1. Cs2Pb2ICl3Br2 (space group Fmmm): SevenNet-0 (machine-learned potential) (remark: doubtful: the cell and its end members may not have kept one structure) energy of mixing from CsPbCl2Br and CsPbI2Br in the P4/mmm structure 3.591 meV/atom
2. CsPbIClBr (space group Pmmm): SevenNet-0 (machine-learned potential) energy of mixing from CsPbCl2Br and CsPbI2Br in the P4/mmm structure 5.396 meV/atom